N-type conduction in Cd7HgTe8 in F-43m, #216 was studied in r²SCAN + SOC (remark: The undoped crystal's own electrons and holes change the coefficient by 10 μV/K or more up to 10¹⁸ per cm³ at 900 K, and the second set's often at heavier doping and lower temperature too. Those values hang on the gap, and on giving electrons and holes the same relaxation time. r2SCAN usually makes a gap too narrow. HSE06 gives these bands a gap of 1.00 eV), where its S at carrier concentration 1e+18 cm⁻³ and T = 600 K equals -261 μV K⁻¹ and its S at carrier concentration 1e+19 cm⁻³ and T = 600 K equals -107 μV K⁻¹.
Within r²SCAN + SOC, n-type conduction in BaO8TiV2 in P-3m1, #164 is found to have a S at carrier concentration 1e+18 cm⁻³ and T = 600 K of -698 μV K⁻¹, a S at carrier concentration 1e+19 cm⁻³ and T = 600 K of -500 μV K⁻¹, a S at carrier concentration 1e+20 cm⁻³ and T = 600 K of -305 μV K⁻¹ and a S at carrier concentration 1e+21 cm⁻³ and T = 600 K of -129 μV K⁻¹.
N-type conduction in P2Pd3S8 in P-3m1, #164 was studied in HSE06 + SOC, where its S at carrier concentration 1e+18 cm⁻³ and T = 600 K equals -700 μV K⁻¹, its S at carrier concentration 1e+19 cm⁻³ and T = 600 K equals -502 μV K⁻¹, its S at carrier concentration 1e+20 cm⁻³ and T = 600 K equals -305 μV K⁻¹ and its S at carrier concentration 1e+21 cm⁻³ and T = 600 K equals -125 μV K⁻¹.
Within r²SCAN + SOC, n-type conduction in BLaO6W in P21, #4 is found to have a S at carrier concentration 1e+18 cm⁻³ and T = 600 K of -760 μV K⁻¹, a S at carrier concentration 1e+19 cm⁻³ and T = 600 K of -561 μV K⁻¹, a S at carrier concentration 1e+20 cm⁻³ and T = 600 K of -363 μV K⁻¹ and a S at carrier concentration 1e+21 cm⁻³ and T = 600 K of -165 μV K⁻¹.